Compound	Space group	Theory	Result
Mn2NH	P4/mmm, #123	r²SCAN	density 6.00 g/cm³; energy above competing phases 20 meV/atom; cohesive energy 3.76 eV/atom; states at Fermi level 0.32 per eV per atom
sodium indium rhenium oxide Na2InReO6	P2_1/c, #14	r²SCAN	density 6.25 g/cm³; energy above competing phases 71 meV/atom; cohesive energy 4.78 eV/atom
Pb2DySbO6	R-3, #148	r²SCAN	density 9.16 g/cm³
calcium gold oxide CaAu2O4	I4_1/a, #88	r²SCAN	density 9.09 g/cm³; energy above competing phases -215 meV/atom; cohesive energy 4.14 eV/atom
cubic SrVO3	-	r²SCAN	density 5.47 g/cm³; energy above competing phases -16 meV/atom; cohesive energy 6.04 eV/atom; states at Fermi level 0.27 per eV per atom
LiAlSi	F-43m	r²SCAN	density 1.99 g/cm³; cohesive energy 3.53 eV/atom
intermetallic YCuAl2	Cmcm, #63	r²SCAN	density 4.74 g/cm³; energy above competing phases 32 meV/atom; cohesive energy 4.29 eV/atom; states at Fermi level 0.34 per eV per atom
Hg2SnCl6	P1	r2SCAN+rVV10	density 4.61 g/cm³; cohesive energy 2.39 eV/atom
rubidium copper tantalum selenide Rb2CuTaSe4	Fddd, #70	r2SCAN+rVV10	density 5.03 g/cm³; energy above competing phases 8 meV/atom; cohesive energy 4.22 eV/atom
intermetallic MnBe	Pm-3m, #221	r²SCAN	density 5.24 g/cm³; energy above competing phases 39 meV/atom; cohesive energy 3.65 eV/atom; states at Fermi level 0.31 per eV per atom
CsScP2O7	R3m	r²SCAN	density 3.46 g/cm³; energy above competing phases 56 meV/atom; cohesive energy 5.68 eV/atom
cesium tin sulfide Cs2SnS3	Cmcm, #63	r2SCAN+rVV10	density 4.00 g/cm³; energy above competing phases 26 meV/atom; cohesive energy 3.51 eV/atom
intermetallic Sr3PdGa5	P-62m, #189	r²SCAN	density 5.20 g/cm³; energy above competing phases 45 meV/atom; cohesive energy 3.23 eV/atom; states at Fermi level 0.61 per eV per atom
intermetallic SrCa3Pd	Pm-3m, #221	r²SCAN	density 2.74 g/cm³; cohesive energy 2.74 eV/atom
thallium lead chloride Tl3PbCl5	P2_12_12_1, #19	r2SCAN+rVV10	density 6.43 g/cm³; energy above competing phases -1 meV/atom; cohesive energy 3.16 eV/atom
intermetallic La7RePt2	Cmc2_1, #36	PBEsol	density 9.00 g/cm³; states at Fermi level 1.15 per eV per atom